Simulation summary

| Formula | Symmetry | Functional | Volume per atom [Å3/atom] |
|---|---|---|---|
| cubic InPt | Pm-3m | PW91 | 18 |
| hexagonal Ti4ZnGaC2 | P-6m2 | PET-OMat-S (machine-learned potential) | 14 |